{"compound": "aqueous cleavage of the B-O bond of [B(OH)F2-OSiH3]⁻ (a cluster model of borosilicate glass) by HF", "system": "3 additional explicit water molecules, 1 M etchant, dissociative pathway", "method": "ωB97M-V/SMD//B3LYP-D4", "remark": "this method missed its lab check", "electronic energy ΔE of the prereaction complex referenced to the free reactants [kJ/mol]": -39.6, "electronic energy of the first transition state relative to the separated reactants (B-O breaks and H transfer) [kJ/mol]": 17.1, "electronic energy of the intermediate relative to the separated reactants (with the bond broken and nothing in its place) [kJ/mol]": 16.2, "product complex (PC) electronic energy relative to infinitely separated reactants [kJ/mol]": -55.9}
{"compound": "breaking of the Ga-P bond in a cluster model of GaP, GaCl₂(H₂O)-PH₂, on reaction with OH⁻ in the aqueous phase", "system": "hydrolysis reaction, 3 additional explicit waters, etchant concentration 1 mol/L", "method": "ωB97M-V/SMD//B3LYP-D4", "remark": "this method missed its lab check; includes the metal's uptake of water; the metal may hold too few waters", "electronic energy ΔE of the prereaction complex referenced to the free reactants [kJ/mol]": -136.3, "electronic energy of the transition state relative to the separated reactants (Ga-O forms, Ga-P breaks and H transfer) [kJ/mol]": -22.0, "product complex (PC) electronic energy relative to infinitely separated reactants [kJ/mol]": -130.0}
{"compound": "the aqueous cleavage of the Si-N bond of Si(NH2)2F-NH2 (a cluster model of silicon nitride) by water (helped by H3PO4)", "system": "3 further explicit waters, etchant at 1 mol/L, associative path", "method": "ωB97M-V/SMD//B3LYP-D4", "remark": "this method missed its lab check", "electronic energy ΔE of the prereaction complex referenced to the free reactants [kJ/mol]": -62.6, "electronic energy of the first transition state (Si-O bond formation) relative to the separated reactants [kJ/mol]": -45.6, "electronic energy of the first intermediate (adduct) relative to the separated reactants [kJ/mol]": -92.5, "INT2 (adduct) electronic energy relative to infinitely separated reactants [kJ/mol]": -81.3, "electronic energy of the transition state involving 2 hydrogen transfers (TS2) referenced to the infinitely separated reactants [kJ/mol]": -67.9, "electronic energy of INT3 (adduct) relative to the separated reactants [kJ/mol]": -156.1}
{"compound": "the aqueous oxidation of the Si-Si bond of Si(OH)3-SiH3 (a cluster model of silicon) by H2O2 with H3O⁺", "system": "3 further explicit waters, etchant at 1 mol/L, its parts already together, multistep oxidation", "method": "ωB97M-V/SMD//B3LYP-D4", "remark": "this method missed its lab check", "electronic energy ΔE of the prereaction complex referenced to the free reactants [kJ/mol]": -47.7, "electronic energy of TS1 (Si–O bond formation and 2 H transfers) relative to the separated reactants [kJ/mol]": 21.8, "electronic energy of the intermediate adduct with respect to the isolated reactants [kJ/mol]": 3.0, "electronic energy of the second transition state relative to the separated reactants (Si-O forms, Si-Si breaks, O-O breaks and 2 H transfers) [kJ/mol]": 37.6, "product complex (PC) electronic energy relative to infinitely separated reactants [kJ/mol]": -604.6}